Calculated properties

With PBEsol, we obtain for Cr<sub>7</sub>Sn (Pm-3, cubic) a R(589 nm) of 65.26 %, a n(589 nm) of 3.767, a n(193 nm) of 1.129 and an extinction coefficient at 193 nm of 2.138.